At the PET-OMat-S (machine-learned potential) level, MnPd [Cmmm] (remark: not the ground state; without LO-TO splitting) shows a maximum zone-center phonon frequency (no LO-TO splitting) of 217 cm⁻¹.

At the DFT-PBEsol level, Ag2CO3 [P21/m] (remark: without LO-TO splitting) shows a maximum zone-center phonon frequency (no LO-TO splitting) of 1496 cm⁻¹.